Computed values

Task: estimate the LDA result for Cd3SSe2 (space group #71) (remark: doubtful: it includes the strain energy of another functional's geometry).
Answer: enthalpy of formation -0.48 eV per atom

Q: What does revPBE give for La2YAl3O9 (space group #164) (remark: doubtful: it includes the strain energy of another functional's geometry)?
A: The enthalpy of formation is -3.06 eV per atom.

Q: What does LDA give for GeInSbS4 (space group R3m)?
A: The enthalpy of formation is -0.44 eV per atom.

Task: estimate the PBEsol result for KTlTe (space group Pnma).
Answer: enthalpy of formation -0.61 eV per atom